First-principles data

Formula & Space group & System & Theory & Remark & Result \\
\hline
α-N4Si3 & - & indium at the silicon position (In_Si), 6c lattice site at (0.08, 0.51, 0) in reduced coordinates & r2SCAN with HSE06 band edges & further charges may be stable & E_ZPL (electron capture, initial charge 0) 5.13 eV; Franck–Condon shift for electron capture at charge 0 0.79 eV; average phonon energy for electron capture in charge state 0 85 meV; lower bound on the Huang–Rhys factor S for electron capture in charge state 0 9.2; classical barrier for nonradiative electron capture in the 0 charge state 5.99 eV; emission peak energy for radiative electron capture in charge state 0 4.34 eV \\
(10-10) GeMnTa surface & P-62m, No. 189 & Mn-terminated, with Ge beneath and, on the other side, GeMnTa-terminated, with Mn beneath & r2SCAN meta-GGA & - & mean E_surf 2.08 J/m²; mean tensile surface stress averaged over in-plane directions 2.6 N/m \\
(110) Al22Mo5 surface & Fdd2, No. 43 & terminated by Mo (out of MoAl), with 2 Al (out of 5 Al), 2 Al (out of MoAl3), Mo (out of MoAl3), 2 Al (out of 3 Al), half a layer of Al, half a layer of Mo, 2 Al, 2 Al (out of 3 Al) and MoAl3 beneath and, on the other side, terminated by Al (out of 3 Al), with half a layer of Mo, half a layer of Al, Al (out of 3 Al), 3 Al (out of MoAl3), MoAl (out of MoAl3), Al, 3 Al (out of 5 Al), Al (out of MoAl) and MoAl beneath & r2SCAN meta-GGA & - & mean E_surf 1.84 J/m²; mean tensile surface stress averaged over in-plane directions 3.1 N/m \\
brannerite-type O6V2Zn & - & zinc self-interstitial (Zn_i) & r2SCAN with HSE06 band edges & further charges may be stable & E(2+/+) - E_VBM 2.50 eV; E_CBM - E(2+/+) 1.32 eV \\